DFT results

hybrid DFT (HSE06) gives PdAu2AgIn [P3m1, trigonal] a volume per atom of 19.8 A^3/atom.
DFT (r2SCAN) predicts that ScGa4AlN6 [P3m1] has a volume per atom of 11.7 A^3/atom.
vdW-DF-C09 predicts that AgLiCu2Br4 [I222] (on the lattice of KLiCu2Br4) has a calculated band gap of 0.99 eV.
HISS gives LuSi (lutetium monosilicide) [Cmcm, orthorhombic] a DOS near E_F (about ±0.2 eV) of 0.348 states/eV per atom.
MACE-MPA-0 (machine-learned potential) gives KB3S5 [P1, triclinic] (under uniaxial strain of +2.4% in the [010] direction, other dimensions fixed) a frequency of the lowest Γ-point optical mode (negative values denote imaginary frequencies) of 61.28 cm^-1.
HSE06+BSE gives CH3Cl [Cmc21, orthorhombic] (at 6 gigapascals) a binding energy of the first direct exciton of 2.035 eV and a 589 nm refractive index with excitonic contributions included of 1.872.
HSE06+D3(BJ) gives Hf3STe3Se2 [P1] a volume per atom of 26.0 A^3/atom.
hybrid DFT (HSE06) gives RhCoP [P4/nmm, tetragonal] a volume per atom of 11.5 A^3/atom.
DFT (LDA) predicts that SrZn2SnSi [I4mm] (remark: doubtful: it includes the strain energy of another functional's geometry) has a formation energy from the elements of -0.29 eV per atom.
DFT (LDA) gives Ba4AsSe2I [P2/m, monoclinic] (remark: without LO-TO splitting) a highest Γ-point phonon frequency of 150 cm^-1.
DFT (PBEsol) predicts that Sc2Ru3Ga [Cmmm, orthorhombic] (with the lattice vectors of Sc2Ru3Sn) has a DOS near E_F (about ±0.2 eV) of 0.991 states/eV per atom, a Drude plasma energy ħω_p averaged over directions of 4.902 eV and a direction-averaged ρλ of 9.076 10⁻¹⁶ Ω m².
DFT (r2SCAN) predicts that CuAu2Zn [I-4m2, tetragonal] has a frequency of the lowest Γ-point optical mode (negative values denote imaginary frequencies) of 81.00 cm^-1, a phonon-limited basal-plane resistivity at 300 K of 7.162 micro-ohm cm, a ρ_c (phonon-limited, 300 K) of 6.069 micro-ohm cm, a λ_e-ph of 0.386 and a mean free path of electrons at 300 K of 13.10 nm.